Computed values

At the ωB97M-V//ωB97X-D3(BJ) level, gaseous Te(iPr)F (name: fluoro(isopropyl)tellurium) shows an energy change of the cation on relaxation from the neutral geometry of -0.08 eV and an anion energy change on optimisation from the neutral molecule's geometry of -0.75 eV.

According to ωB97M-V//ωB97X-D3(BJ), gaseous Si(NsBu2) (name: (di-sec-butylamido)silicon) has an energy change of the cation on relaxation from the neutral geometry of -0.31 eV.

At the ωB97M-V//ωB97X-D3(BJ) level, gaseous W(CO)4(CNMe) (name: tetracarbonyl(methyl isocyanide)tungsten) shows an energy change of the cation on relaxation from the neutral geometry of -0.19 eV and an anion energy change on optimisation from the neutral molecule's geometry of -0.25 eV.

At the ωB97M-V//ωB97X-D3(BJ) level, gaseous GaMe2(NiPr2) (name: (diisopropylamido)dimethylgallium) shows an energy change of the cation on relaxation from the neutral geometry of -0.58 eV.

At the ωB97M-V//ωB97X-D3(BJ) level, gaseous InHCl2 (name: dichlorohydridoindium) shows an energy change of the cation on relaxation from the neutral geometry of -0.87 eV and an anion energy change on optimisation from the neutral molecule's geometry of -1.30 eV.

According to ωB97M-V//ωB97X-D3(BJ), gaseous WO2Me (name: methyldioxotungsten) has an energy change of the cation on relaxation from the neutral geometry of -0.50 eV and an anion energy change on optimisation from the neutral molecule's geometry of -0.22 eV.

At the ωB97M-V//ωB97X-D3(BJ) level, gaseous Hf(SH)2 (name: bis(sulfanyl)hafnium) shows an energy change of the cation on relaxation from the neutral geometry of -0.40 eV and an anion energy change on optimisation from the neutral molecule's geometry of -0.10 eV.

At the ωB97M-V//ωB97X-D3(BJ) level, gaseous SiOCl (name: chlorooxosilicon) shows an energy change of the cation on relaxation from the neutral geometry of -0.97 eV and an anion energy change on optimisation from the neutral molecule's geometry of -0.55 eV.

According to ωB97M-V//ωB97X-D3(BJ), gaseous Zr(OMe) (name: methoxozirconium) has an energy change of the cation on relaxation from the neutral geometry of -0.04 eV and an anion energy change on optimisation from the neutral molecule's geometry of -0.10 eV.

According to ωB97M-V//ωB97X-D3(BJ), gaseous AsOBr2 (name: dibromooxoarsenic) (remark: spin-contaminated) has an energy of the optimised, rearranged cation relative to the vertically ionised molecule of -1.30 eV.

According to ωB97M-V//ωB97X-D3(BJ), gaseous SiCl(NH3) (name: amminechlorosilicon) has an energy change of the cation on relaxation from the neutral geometry of -0.15 eV.

According to ωB97M-V//ωB97X-D3(BJ), gaseous Zr(OEt)4 (name: tetraethoxozirconium) has an energy change of the cation on relaxation from the neutral geometry of -0.70 eV.